First-principles data

We ran DD-PBE0 on HSE06 geometries on N on O's site next to interstitial H in monoclinic HfO2 [P21/c] (charge +1, spin 1/2, on the O site with 3 Hf at a mean 2.08 Å, about C1 symmetry, nucleus: O with 4 Hf at 2.15 to 2.29 Å, 2.57 Å from the atom with the most spin) (remark: this charge is never the stable one) and found that its isotropic hyperfine parameter a for ¹⁷O is -8.01 MHz, its b(¹⁷O) in A∥ = a + 2b is -6.47 MHz, its electric quadrupole interaction constant eQV_zz/h of O-17 is -0.46 MHz and its Voronoi spin population of the atom is 0.036 electrons.